Q: What does RPBE//rev-vdW-DF2 give for cyclo[C(CH(CH<sub>3</sub>)<sub>2</sub>)CHCH<sub>2</sub>C(CH<sub>3</sub>)CHCH] adsorbate on the (10-15) surface of ruthenium (remark: the same calculation in rev-vdW-DF2 missed its lab check)?
A: The formation energy relative to CH<sub>4</sub>(g) and H<sub>2</sub>(g) is 9.19 eV.

Task: estimate the r2SCAN+rVV10//rev-vdW-DF2 result for Mo(cyclo[C(CHCH3)CHCHCHCHCH])(PhEt) adsorbed on Mo(111) (PhEt: ethylbenzene) (remark: the same calculation in rev-vdW-DF2 missed its lab check).
Answer: formation energy referenced to solid Mo and gas-phase CH<sub>4</sub> and H<sub>2</sub> 12.46 eV

Q: What does HSE06 (relaxed in HSE06) give for a-InGaZnO<sub>4</sub> (cooled at 270 K/ps) with interstitial F (mean over sites, Fermi level at the conduction band minimum, against ½F2) (remark: a learned potential made the glass; not checked against measurements)?
A: The formation energy at charge -1 is -3.32 eV.